Computed values

polar orthorhombic (space group No. 29) ZrO$_2$ with Sn on 3.12% of cation sites and uncompensated V_O on 3.12% of the O sublattice, fully relaxed (zero stress), one Zr$_{31}$SnO$_{62}$ SQS realization, single ferroelectric domain, Voigt axes 1 ∥ long lattice vector and 3 ∥ P counted from fluorite / GGA-PBEsol (remark: not checked against measurements) / elastic stiffness coefficient c44 (Voigt notation) 77 GPa / elastic stiffness coefficient c55 (Voigt notation) 77 GPa / elastic stiffness coefficient c66 (Voigt notation) 106 GPa
Al$_3$Sc (Pm$\bar{3}$m), Cl at a vacancy trap on the Sc sublattice, Cl uptake from HCl with H$_2$ evolution, at a site bordered by 12 Al, counting the cost of creating the vacancy by moving one Sc to its elemental phase / r²SCAN (remark: not checked against measurements) / heat of solution without zero-point correction 4.26 eV / ZPE-corrected solution energy 4.24 eV
gas-phase reaction HfI4 + SiH3OSiOSiH3 → Hf(SiI(OSiH3)2)I3, second reactant: a molecular model of a twofold Si, which is a silylene; surface modeled: silica / PW6B95-D3(BJ) on a saddle from the learned potential OrbMol-v2 (remark: not checked against measurements; DFT didn't confirm this saddle) / electronic energy change from the separated reactants to the transition structure on the singlet potential energy surface -87.8 kJ/mol
180° domain wall on the (10$\bar{1}$0) plane in wurtzite BN, zigzag 180° wall with IDB* atomic structure, -2% biaxial strain ⊥ P$_s$ / GGA-PBEsol (remark: not checked against measurements) / domain wall energy 902.2 mJ/m² / domain-to-domain polarization change, ΔP 441.7 μC/cm²
indium zinc oxide (amorphous, 1 In per 3 Zn), interstitial H (charge 0; as H on metal; nearest metals Zn at 1.8 Å, Zn at 2.0 Å, In at 2.3 Å, In at 3.0 Å and Zn at 3.1 Å) / r²SCAN (remark: not checked against measurements; a learned potential made the glass; the structure isn't a minimum in HSE06; this form is never the stable one in HSE06) / rms width of the whole ESR spectrum from In, Ga and H hyperfine coupling 19.0 mT / overall ESR hyperfine broadening from In, Ga and H nuclei (standard deviation σ, single dominant nucleus excluded) 11.4 mT / spin PR (fraction of the ~150-atom supercell) 0.046
isolated neutral P–Ga atom pair, lowest state identified, negative values mean the gallium end is negative / scalar-relativistic r2SCAN / dipole moment at a separation of 1.1 Å 0.80 D / dipole moment at a separation of 1.2 Å 1.11 D / dipole moment at a separation of 1.3 Å 1.44 D / dipole moment at a separation of 1.4 Å 1.77 D / dipole moment at a separation of 1.5 Å 2.06 D / dipole moment at a separation of 1.6 Å 2.32 D
MoO$_2$Cl$_2$(ads) on clean Pt(111), adsorbed without dissociation, 0.94/nm² / r2SCAN+rVV10 (remark: the program warned about an electronic state; partly dissociated, with a bond stretched by over 18%) / shortest bond from adsorbate Mo to surface Pt 2.48 angstrom / shortest bond from adsorbate Cl to surface Pt 2.33 angstrom / shortest bond from adsorbate O to surface Pt 2.09 angstrom / largest Δr(Mo–Cl) upon adsorption 0.483 angstrom / largest Δr(Mo–O) upon adsorption 0.094 angstrom
(2×2)-O/Ru(0001) (0.25 ML, hcp hollow), F atom (bonded to Ru of the surface) of reacted NF3 (split into FN (on Ru) and 2 × F (on Ru)), θ = 0.99 nm⁻² / r2SCAN+rVV10 (remark: other products may be lower) / distance from adsorbate F to the bonded surface Ru atom 1.91 angstrom / Δz above the uppermost heavy atom of the adsorbate-free surface 0.7 angstrom
zinc-blende InP (F$\bar{4}$3m), P-site vacancy, μ$_{tot}$(q = +2) = 1 μB, μ$_{tot}$(q = +1) = 0 μB / DD-r2SCAN (remark: one charge is never the lowest (negative U)) / (2+/1+) level relative to the valence band maximum 0.10 eV / (2+/1+) level's depth below the conduction band minimum 1.38 eV
Au$_2$Sc (I4/mmm), geometry optimized at the r²SCAN level / PBEsol + Boltzmann transport with a constant mean free path (remark: not checked against measurements) / three-axis-averaged transverse orbital Δρ/ρ(0) at Bℓ = 100 T nm (ℓ the mean free path) 0.41 % / three-axis-averaged transverse orbital Δρ/ρ(0) at Bℓ = 1000 T nm (ℓ the mean free path) 18 % / longitudinal Lorentz-force magnetoresistance Δρ/ρ$_0$ (three-axis mean, B × mean free path = 100 T nm) 0.23 % / longitudinal Lorentz-force magnetoresistance Δρ/ρ$_0$ (three-axis mean, B × mean free path = 1000 T nm) 9.9 %
CH$_2$CHCHC* → CHCHCHC* + H* on the Al-terminated RuAl(100) surface / RPBE//rev-vdW-DF2 (remark: not checked against measurements) / reaction energy at infinite separation of the adsorbed species 0.48 eV
HfZrO4 (P-1), Sb on Hf's site, an ordered alloy / r2SCAN with HSE06 band edges (remark: this method missed its lab check) / highest stable charge state 1 e / minimum stable charge q$_{min}$ -1 e
AlN (wurtzite), Ca content 25% and Ta content 12.5% of cation sites, 0 GPa, Al$_{30}$Ca$_{12}$Ta$_6$N$_{48}$ quasirandom supercell, single configuration / LDA (remark: the same calculation in r2SCAN+rVV10 missed its lab check) / electronic dielectric constant in the basal plane 5.56 / electronic contribution-only relative permittivity ε$_∞$,33, 3 ∥ c 5.82
substitutional N on the O site in amorphous In-Zn-O (In:Zn = 1:2), in place of an O atom that was bonded to two Zn (1.95, 2.03 Å) and two In (2.12, 2.51 Å) / HISS (remark: a learned potential made the glass; not checked against measurements, and a related check on crystals missed; a single hole may be bound too weakly; one site in one model; includes a lasting rearrangement of the glass) / effective electron correlation energy (U) 0.68 eV
8-formula-unit SrHfO$_3$ perovskite supercell with 1 Nb substituted for Hf and 1 N for O, most stable configuration found, fully relaxed, P1 symmetry, pseudocubic a ≤ b ≤ c / r2SCAN+rVV10 (remark: not checked against measurements; the cell is polar, so this may be a frozen ferroelectric's response; includes local shifts around the defects) / formal-charge ionic polarization 4.6 μC/cm²
amorphous Si$_3$N$_4$ slab terminated by NH$_2$ (4.3 nm⁻²) and NH (4.3 nm⁻²), surface N atom (bonded to 2 H and Si, and to Cl of the adsorbate; donating an H bond to N; 0.8 Å below the adsorbate-free surface's top heavy atom) beside intact adsorbed ClF3, θ = 0.86 nm⁻² / r2SCAN ΔSCF on r2SCAN+rVV10 geometries (remark: its lab check passed, but had no case like this; one small patch, and a learned potential made the glass; the surface is metastable, as it has a lower form; at best metastable, as a reacted form is lower) / N 1s BE (vs. E$_{vac}$ of the adsorbate-free surface, one-point calibration to experiment) 403.56 eV / N 1s CLS relative to the substrate component 2.54 eV / initial-state component of the N 1s binding energy shift with respect to the substrate line 2.53 eV / N 1s XPS shift due to final-state effects, measured from the substrate's own peak 0.01 eV